Compound & Space group & Functional & Result \\
\hline
CaRhPd$_2$In$_4$ intermetallic & R-3m & r2SCAN meta-GGA & Bader volume averaged over Ca sites 16.4 Å3; Bader volume averaged over Rh sites 18.4 Å3; Bader volume averaged over Pd sites 22.0 Å3; Bader volume averaged over In sites 22.7 Å3 \\
Yb$_2$Cu$_4$As$_3$ (ytterbium copper arsenide) & P-62m & r2SCAN meta-GGA & Bader volume averaged over Yb sites 15.5 Å3; Bader volume averaged over Cu sites 13.7 Å3; Bader volume averaged over As sites 21.9 Å3 \\
UOBr3 & P42/mnm & r2SCAN+rVV10 & Bader volume averaged over U sites 17.9 Å3; Bader volume averaged over O sites 16.1 Å3; Bader volume averaged over Br sites 38.2 Å3 \\
Ta3W2Ru & P4/mmm & r2SCAN meta-GGA & Bader volume averaged over Ta sites 14.2 Å3; Bader volume averaged over W sites 18.6 Å3; Bader volume averaged over Ru sites 18.8 Å3 \\
Ce$_2$Rh$_2$Ga intermetallic & C2/c & r2SCAN meta-GGA & Bader volume averaged over Ce sites 20.9 Å3; Bader volume averaged over Rh sites 21.9 Å3; Bader volume averaged over Ga sites 19.1 Å3 \\
Ca$_2$AlRuO$_6$ (calcium aluminum ruthenium oxide) & P4/mmm & r2SCAN meta-GGA & Bader volume averaged over Ca sites 11.8 Å3; Bader volume averaged over Al sites 3.1 Å3; Bader volume averaged over Ru sites 9.0 Å3; Bader volume averaged over O sites 12.2 Å3 \\
Li$_4$Ni$_3$Mn$_3$Te$_2$O$_{16}$ & Cm & r2SCAN+U & Bader volume averaged over Li sites 3.0 Å3; Bader volume averaged over Ni sites 8.7 Å3; Bader volume averaged over Mn sites 7.5 Å3; Bader volume averaged over Te sites 8.9 Å3; Bader volume averaged over O sites 13.0 Å3 \\
K$_2$ZrWN$_4$ (potassium zirconium tungsten nitride) & I-4 & r2SCAN meta-GGA & Bader volume averaged over K sites 20.7 Å3; Bader volume averaged over Zr sites 13.4 Å3; Bader volume averaged over W sites 12.8 Å3; Bader volume averaged over N sites 20.3 Å3 \\
C$_{13}$H$_9$BF$_2$N$_2$S & Cc & r2SCAN+rVV10 & Bader volume averaged over C sites 10.7 Å3; Bader volume averaged over H sites 6.2 Å3; Bader volume averaged over B sites 1.2 Å3; Bader volume averaged over N sites 11.9 Å3; Bader volume averaged over S sites 25.4 Å3; Bader volume averaged over F sites 17.2 Å3 \\
YAuSnTe3 & P21/m & r2SCAN+rVV10 & Bader volume averaged over Y sites 15.8 Å3; Bader volume averaged over Au sites 25.1 Å3; Bader volume averaged over Sn sites 25.8 Å3; Bader volume averaged over Te sites 37.5 Å3 \\
Ba5La3Ga4O16 & P1 & r2SCAN meta-GGA & Bader volume averaged over Ba sites 23.5 Å3; Bader volume averaged over La sites 18.0 Å3; Bader volume averaged over Ga sites 8.6 Å3; Bader volume averaged over O sites 14.9 Å3 \\
La$_6$SeBr$_8$ & R-3 & r2SCAN+rVV10 & Bader volume averaged over La sites 24.6 Å3; Bader volume averaged over Se sites 31.7 Å3; Bader volume averaged over Br sites 36.4 Å3 \\
Ba$_2$YGeSe$_5$ & Cmc2$_1$ & r2SCAN+rVV10 & Bader volume averaged over Ba sites 27.1 Å3; Bader volume averaged over Y sites 15.8 Å3; Bader volume averaged over Ge sites 17.5 Å3; Bader volume averaged over Se sites 35.5 Å3 \\
La$_4$NiAg$_3$ intermetallic & P4/mmm & r2SCAN meta-GGA & Bader volume averaged over La sites 24.3 Å3; Bader volume averaged over Ni sites 23.7 Å3; Bader volume averaged over Ag sites 29.6 Å3 \\
C$_{18}$H$_{26}$CuN$_4$O$_4$S$_2$ & P-1 & r2SCAN+rVV10 & Bader volume averaged over N sites 12.4 Å3; Bader volume averaged over H sites 6.1 Å3; Bader volume averaged over Cu sites 10.3 Å3; Bader volume averaged over C sites 10.0 Å3; Bader volume averaged over O sites 16.8 Å3; Bader volume averaged over S sites 5.3 Å3 \\
Sc4Zr3O12 & P1 & r2SCAN meta-GGA & Bader volume averaged over Sc sites 8.5 Å3; Bader volume averaged over Zr sites 10.0 Å3; Bader volume averaged over O sites 13.2 Å3 \\
MnCr$_3$P$_6$Te$_2$O$_{24}$ & P1 & r2SCAN+U & Bader volume averaged over Mn sites 10.2 Å3; Bader volume averaged over Cr sites 7.7 Å3; Bader volume averaged over P sites 2.9 Å3; Bader volume averaged over Te sites 19.7 Å3; Bader volume averaged over O sites 15.0 Å3 \\
Ni5CuZn6 & Cmmm & r2SCAN meta-GGA & Bader volume averaged over Ni sites 12.2 Å3; Bader volume averaged over Cu sites 11.9 Å3; Bader volume averaged over Zn sites 11.3 Å3 \\
Y2ZnSi2 & P4/mbm & r2SCAN meta-GGA & Bader volume averaged over Y sites 16.1 Å3; Bader volume averaged over Zn sites 21.2 Å3; Bader volume averaged over Si sites 24.0 Å3 \\
YVRh2Bi2 & Pmn21 & r2SCAN meta-GGA & Bader volume averaged over Y sites 15.8 Å3; Bader volume averaged over V sites 12.6 Å3; Bader volume averaged over Rh sites 22.6 Å3; Bader volume averaged over Bi sites 28.4 Å3 \\
Sr$_3$Zn$_9$Al$_2$ intermetallic & Immm & r2SCAN meta-GGA & Bader volume averaged over Sr sites 18.9 Å3; Bader volume averaged over Zn sites 21.3 Å3; Bader volume averaged over Al sites 16.7 Å3 \\
CaCu$_2$O$_3$ (calcium copper oxide) & Cmmm & r2SCAN+U & Bader volume averaged over Ca sites 11.4 Å3; Bader volume averaged over Cu sites 11.2 Å3; Bader volume averaged over O sites 12.5 Å3 \\
ordered Ba$_{0.25}$Sr$_{0.25}$Ca$_{0.5}$Se & P2/m & r2SCAN+rVV10 & Bader volume averaged over Ba sites 26.5 Å3; Bader volume averaged over Sr sites 19.8 Å3; Bader volume averaged over Ca sites 14.3 Å3; Bader volume averaged over Se sites 40.1 Å3 \\
Sc3Rh2Si2 & Pbcm & r2SCAN meta-GGA & Bader volume averaged over Sc sites 11.6 Å3; Bader volume averaged over Rh sites 23.6 Å3; Bader volume averaged over Si sites 20.6 Å3 \\
SbI$_2$Cl & Imm2 & r2SCAN+rVV10 & Bader volume averaged over Sb sites 22.7 Å3; Bader volume averaged over I sites 47.9 Å3; Bader volume averaged over Cl sites 34.7 Å3 \\
ErZn5 & P63/mmc & r2SCAN meta-GGA & Bader volume averaged over Er sites 16.8 Å3; Bader volume averaged over Zn sites 16.3 Å3 \\
Pb$_2$As$_3$O$_6$Br & P2$_1$/m & r2SCAN meta-GGA & Bader volume averaged over Pb sites 24.0 Å3; Bader volume averaged over As sites 18.3 Å3; Bader volume averaged over O sites 14.6 Å3; Bader volume averaged over Br sites 38.2 Å3 \\
Ir$_5$Ga$_3$ intermetallic & Cmmm & r2SCAN meta-GGA & Bader volume averaged over Ir sites 16.7 Å3; Bader volume averaged over Ga sites 9.8 Å3 \\
CsAgTeS$_3$ & P2$_1$/c & r2SCAN+rVV10 & Bader volume averaged over Cs sites 36.9 Å3; Bader volume averaged over Ag sites 21.1 Å3; Bader volume averaged over Te sites 23.4 Å3; Bader volume averaged over S sites 30.6 Å3 \\
BaCa$_2$Au$_2$ intermetallic & I4/mmm & r2SCAN meta-GGA & Bader volume averaged over Ba sites 32.1 Å3; Bader volume averaged over Ca sites 16.9 Å3; Bader volume averaged over Au sites 45.0 Å3 \\
LaFeRuGe2 & I-4m2 & r2SCAN meta-GGA & Bader volume averaged over La sites 21.3 Å3; Bader volume averaged over Fe sites 13.4 Å3; Bader volume averaged over Ru sites 19.5 Å3; Bader volume averaged over Ge sites 19.0 Å3 \\
C$_{15}$H$_{14}$F$_2$O$_3$S & P-1 & r2SCAN+rVV10 & Bader volume averaged over C sites 9.7 Å3; Bader volume averaged over H sites 6.4 Å3; Bader volume averaged over O sites 16.5 Å3; Bader volume averaged over S sites 5.4 Å3; Bader volume averaged over F sites 14.6 Å3 \\